Calculated properties

In the lab, NaBiO3 (R-3) shows a density of 6.5 g/cm³ (given as relative density). r²SCAN predicts that ilmenite NaBiO3 in R-3 has a density of 6.49 g/cm³, an energy above competing phases of -20 meV/atom and a cohesive energy of 3.65 eV/atom.
HSE predicts that Ag2PdF4 in I4/mmm, No. 139 has a theoretical band gap of 3.29 eV.
r²SCANh gives Sr24TaW7O48 in P-1, No. 2 a volume of 14.3 Å³ per atom.
DD-r²SCANH predicts that fergusonite neodymium orthoniobate (remark: 4f levels left out) has an excess of the least direct gap over the band gap by DD-r2SCANH of 0.07 eV.
an optimally tuned hybrid (PBE-based) predicts that CuZn3InS5 in P1 has a tuned share of exact exchange at short range of 27.2 % and a spread of the Wannier function that it's tuned on of 0.66 Å².
HSE gives BiS2 in C2/m a theoretical least direct gap of 1.91 eV.
r²SCAN gives the (20-21) surface of ThMn2Co3 in P6/mmm a surface energy of 1.81 J/m².
r²SCAN+rVV10 gives Nb5B6 in Cmmm a bulk modulus of 283 GPa.
HSE gives rhombohedral BiAlO3 in R3c a theoretical least direct gap of 4.09 eV.
rev-vdW-DF2 gives CsNaSn in P-3m1, No. 164 a barrier to sliding of 0.25 meV/Å² and a barrier to sliding, at the harder gap if there are two of 0.25 meV/Å².
r²SCAN+rVV10 predicts that uzonite (tetraarsenic pentasulfide) has a lattice energy of 140.8 kJ/mol.
r²SCAN predicts that the (10-11) surface of SrAgP in P63/mmc has a surface energy of 0.85 J/m².
r²SCAN+rVV10 gives Pr4RuAg in F-43m, No. 216 a formation energy of -0.19 eV per atom.
GGA-PBEsol gives a (3 1 0)-oriented surface of A15 Nb3Sb a work function of 4.03 eV.
r²SCAN predicts that a neutral O vacancy in RuIrO4 in Cmmm (O-rich) has a formation energy of 3.81 eV.
r²SCAN+rVV10 gives the (310) surface of Tb3AlC in Pm-3m a surface energy of 1.50 J/m².